{"formula": "K2NiPuO6", "sg": "I4/mmm, #139", "xc": "r²SCAN+U", "mean Bader charge (K) [e]": 0.85, "mean Bader charge (Ni) [e]": 1.50, "mean Bader charge (Pu) [e]": 2.72, "mean Bader charge (O) [e]": -0.99}
{"formula": "Zr5CoZn4", "sg": "P4/mmm, #123", "xc": "DFT (r2SCAN)", "mean Bader charge (Zr) [e]": 1.14, "mean Bader charge (Co) [e]": -1.29, "mean Bader charge (Zn) [e]": -1.10}
{"formula": "Co2ZnAl", "sg": "Fm-3m", "xc": "DFT (r2SCAN)", "mean Bader charge (Co) [e]": -1.00, "mean Bader charge (Zn) [e]": 0.12, "mean Bader charge (Al) [e]": 1.89}
{"formula": "WFe14Ge", "sg": "Cmmm, #65", "xc": "DFT (r2SCAN)", "mean Bader charge (W) [e]": 0.21, "mean Bader charge (Fe) [e]": 0.02, "mean Bader charge (Ge) [e]": -0.43}
{"formula": "ZnNiAu2O6", "sg": "C2/c, #15", "xc": "r²SCAN+U", "mean Bader charge (Zn) [e]": 1.44, "mean Bader charge (Ni) [e]": 1.44, "mean Bader charge (Au) [e]": 1.29, "mean Bader charge (O) [e]": -0.91}
{"formula": "Ir3Zn8", "sg": "C2/m", "xc": "DFT (r2SCAN)", "mean Bader charge (Ir) [e]": -0.99, "mean Bader charge (Zn) [e]": 0.37}
{"formula": "La2IrGa2", "sg": "C2/m, #12", "xc": "DFT (r2SCAN)", "mean Bader charge (La) [e]": 1.35, "mean Bader charge (Ir) [e]": -1.67, "mean Bader charge (Ga) [e]": -0.52}
{"formula": "ZrPt2Ag", "sg": "I4/mmm, #139", "xc": "DFT (r2SCAN)", "mean Bader charge (Zr) [e]": 1.87, "mean Bader charge (Pt) [e]": -0.88, "mean Bader charge (Ag) [e]": -0.11}